PtCoO2 in R-3m, (11-20) surface, 4.2 Å film by LDA -> work function Φ 4.87 eV
rhombohedral AlCu (10-10) in R-3m, 5.6 Å thick by PBEsol -> surface formation energy 1.24 J m-2
Au2InGa2 in P63/mmc by PBEsol+D3(BJ)+SOC -> mean density of states in a window of roughly ±0.4 eV centred on EF 0.335 states/eV per atom
AlIn in P4/mmm, Zn substituting for In, 1 in 16 by r2SCAN -> mean dopant–neighbour distance over the 12 closest atoms 2.998 Å
orthorhombic tantalum pentoxide (010) in Cmmm, 19.5 Å thick by PBEsol -> computed VBM–CBM gap 0.88 eV; vs lab value: bulk Ta2O5 (phase not stated): band gap 3.9 eV
trigonal ordered Hf0.5Ti0.5S2 in P-3m1, neutral Hf interstitial, 24-atom cell, μi = μi(pure element) by LDA (remark: doubtful: it includes the strain energy of another functional's geometry) -> formation energy -3.04 eV
trigonal SnPbGe2 (11-20) in P3m1, 6.7 Å thick by PBE+D3(BJ) (remark: doubtful: it includes the strain energy of another functional's geometry) -> surface formation energy 0.62 J m-2
Nb4Se7Te in P3m1, neutral Se vacancy (site 2 of 7), 36-atom cell by PBE+D3(BJ) (remark: doubtful) -> mean density of states in a window of roughly ±0.4 eV centred on EF 0.705 states/eV per atom
monoclinic CoPt2Ni in P2/m by PBEsol -> lattice parameter a 5.345 Å, unit-cell edge length b 2.672 Å, lattice constant c 7.707 Å
monoclinic AlGa5P6 (010) in Cm, 17.5 Å thick by PBE -> EA 4.25 eV
rhombohedral ordered AlP0.5As0.5 in R3m by HSE06+D3(BJ) -> computed largest Eg near the Fermi energy 2.093 eV, computed energy separation between the highest filled and lowest empty states 2.093 eV
monoclinic WTiV2O8 in Pm by PBEsol -> mean density of states in a window of roughly ±0.4 eV centred on EF 0.405 states/eV per atom, spin polarisation in the vicinity of the Fermi level 58.94 %, maximum site-projected spin moment 1.467 μB
hexagonal tungsten disulfide in P63/mmc by PBE+D3(BJ) -> computed VBM–CBM gap 0.88 eV; vs lab value: band gap 1.35 eV (indirect)
B2 NiMn in Pm-3m, (110) surface, 8.1 Å film by PBEsol -> nearest-neighbor distance averaged over all atoms 2.432 Å, film thickness measured between the outermost atomic centers 6.213 Å, minimum nearest-neighbour distance 2.374 Å
tetragonal ordered InP0.5As0.5 in P-4m2 by PBE -> computed largest Eg near the Fermi energy 0.334 eV, computed energy separation between the highest filled and lowest empty states 0.334 eV
WMoS4 in P-6m2, neutral S vacancy (next to 3 Mo), 24-atom cell by PBE+D3(BJ) -> computed energy separation between the highest filled and lowest empty states 0.171 eV
tetragonal Lu2Si3N4O3 (100) in P-421m, 7.6 Å thick by r2SCAN -> surface formation energy 2.73 J m-2
trigonal ordered Cd0.25Zn0.75O in P3m1, neutral O vacancy (site 3 of 4), 32-atom cell, μi = μi(pure element) by LDA -> formation energy 2.13 eV
hexagonal boron arsenide in P63/mmc, atomically thin sheet, 1-layer by rev-vdW-DF2 -> E_vac − E_VBM 5.06 eV
triclinic In4NPAs2 in P1 by r2SCAN (remark: doubtful: the average over energy may be far from the value at the Fermi level itself, and can even change the other way) -> mean density of states in a window of roughly ±0.4 eV centred on EF 0.066 states/eV per atom
L21 VMn2Al by PBEsol (remark: doubtful) -> volume 11.9 Å3/atom
galena (PbS) in Fm-3m, (001) surface, 9.0 Å film by r2SCAN -> EA 3.32 eV; vs lab value: PbS (Fm-3m): electron affinity 4.6 eV (300 K)
tetragonal Pt2ZnAg in P4/mmm by r2SCAN -> mean density of states in a window of roughly ±0.4 eV centred on EF 0.406 states/eV per atom
monoclinic ordered In0.25Ga0.75Se in P21/m, atomically thin sheet, 3 layers thick by r2SCAN+D4 -> energy of cleavage 0.23 J m-2
orthorhombic Pb3S2Se in Immm by PET-OMAD-S (machine-learned potential) -> compression modulus 52 GPa
rhombohedral Sn3SSe5 in R3 by PET-MAD-S 1.6+D3(BJ) (machine-learned potential) -> volume 25.6 Å3/atom
orthorhombic WSnO4 (100) in Cmmm, 6.8 Å thick by RPBE -> mean density of states in a window of roughly ±0.2 eV centred on EF 0.227 states/eV per atom
bcc indium (111), 8.8 Å thick by PBE (remark: doubtful) -> mean density of states in a window of roughly ±0.2 eV centred on EF 0.427 states/eV per atom
wurtzite cadmium oxide (11-20) in P63mc, 7.3 Å thick by PBEsol -> EA 5.27 eV
monoclinic B8N7P in Pm, Si atom occupying a B lattice site (site 6 of 8), with 12.5% silicon by revPBE -> mean density of states in a window of roughly ±0.4 eV centred on EF 0.087 states/eV per atom
HfVS4 in C2/m by PBE+D3(BJ) -> mean density of states in a window of roughly ±0.4 eV centred on EF 0.490 states/eV per atom, spin polarisation in the vicinity of the Fermi level 69.95 %, maximum site-projected spin moment 0.926 μB
hexagonal Ti4HgPbC2 in P-6m2, neutral Ti interstitial, calculated in a cell of 32 atoms by PBE -> mean density of states in a window of roughly ±0.4 eV centred on EF 0.486 states/eV per atom